DFT results

Within PBE, hexagonal HfTaN2 (P-6m2, #187) is found to have a formation energy from the elements of -1.38 eV per atom.
Within PBEsol, RhCu (P-6m2) (remark: doubtful: it includes the strain energy of another functional's geometry) is found to have a formation energy from the elements of 0.12 eV per atom.
orthorhombic HfSi2C2Sn (Imm2, #44) was studied in r²SCAN, where its formation energy from the elements equals -0.03 eV per atom.
Within LDA, trigonal NbSi5C3Ge3 (P3m1, #156) (remark: doubtful: it includes the strain energy of another functional's geometry) is found to have a formation energy from the elements of 0.35 eV per atom.
Within PBE, tetragonal Co2PtAl2 (I4/mmm, #139) is found to have a formation energy from the elements of -0.55 eV per atom.
Laves phase KBi2 was studied in PBEsol, where its formation energy from the elements equals -0.30 eV per atom.
Within r²SCAN, tetragonal InAsAl2N4 (P-42m, #111) is found to have a formation energy from the elements of -0.40 eV per atom.
trigonal PtPbCSn (P3m1, #156) was studied in rev-vdW-DF2, where its formation energy from the elements equals 0.61 eV per atom.
tetragonal In2TiMoO6 (P4/mmm, #123) was studied in revPBE (remark: doubtful: it includes the strain energy of another functional's geometry), where its formation energy from the elements equals -1.68 eV per atom.
rhombohedral AuGaAl (R-3m, #166) was studied in PET-OMat-S (machine-learned potential), where its formation energy from the elements equals -0.34 eV per atom.
Within PBE, tetragonal Tm2Fe3RuGe4 (P-4m2, #115) is found to have a formation energy from the elements of -0.47 eV per atom.
Within SevenNet-0 (machine-learned potential), Ca3MgO4 (P4/mmm) is found to have a formation energy from the elements of -2.85 eV per atom.